Simulation summary

α-quartz SiO2(0001) with 9.7 geminal silanols per nm², after adding 5.6 HF per nm², one impact of a neutral 25 eV Ar atom, incident along the normal, aimed at a point 0.1 Å from the highest Si atom, on a line that passes 0.63 Å from O 3.1 Å above the top and 0.63 Å from H 2.6 Å above the top, slab at 0 K, at the moment of the greatest force on the projectile; r2SCAN molecular dynamics (remark: the total energy wasn't well conserved; one trajectory, not a mean); projectile KE: 14.01 eV
NH2/NH-bearing β-Si3N4(0001) (6.0 and 6.0 per nm² respectively) after 6.0 exchanges per nm² of NH2 for Cl, one impact of a neutral 50 eV Ar atom, polar angle 0°, aim 0.1 Å from highest Si, trajectory clearing Cl at 1.7 Å above the top by 1.00 Å and Si at 0.1 Å below the top by 0.10 Å, T_slab = 0 K, depth origin at the host's highest atom, positive downward; r2SCAN molecular dynamics (remark: one trajectory, not a mean); E_kin of the projectile at 0.8 fs: 50.01 eV; E_kin of the projectile at 5 fs: 49.91 eV; E_kin of the projectile at 9.2 fs: 48.92 eV; E_kin of the projectile at 13.4 fs: 43.58 eV; E_kin of the projectile at 18.8 fs: 28.10 eV; E_kin of the projectile at 25.3 fs: 23.40 eV